DFT results

| crystal | space group | functional | remark | result |
|---|---|---|---|---|
| Sn₂Si₃Ge₃ | Pm | DFT-PBEsol | - | lowest zone-center optical phonon frequency (negative if imaginary) 41.18 1/cm |
| In₄NiCoCa₂ | Amm2 | DFT (LDA) | - | DOS within ~0.2 eV of EF 0.674 states/eV per atom |
| Hg₂CdSe₂Te | Cmc2₁ | hybrid DFT (HSE06) | - | calculated band gap 0.5 eV |
| Cr4Ni | Fmmm | DFT (r2SCAN) | - | DOS within ~0.4 eV of EF 0.841 states/eV per atom |
| SnZn₈Ge₃O₁₆ | Cm | DFT-PBEsol | doubtful | direction-averaged optical dielectric constant 4.869; directionally averaged long-wavelength refractive index 2.207 |
| VCr₃CN | Imm2 | DFT-PBEsol | without LO-TO splitting | highest optical phonon frequency at Γ 773 1/cm |
| HfTi₅CN₅ | P3m1 | hybrid DFT (HSE06) | - | DOS within ~0.4 eV of EF 0.290 states/eV per atom |
| InY₂LaN | P4/mmm | DFT (r2SCAN) | - | vt (polycrystal) 3.058 km s⁻¹; Debye temperature (elastic) 349.3 K |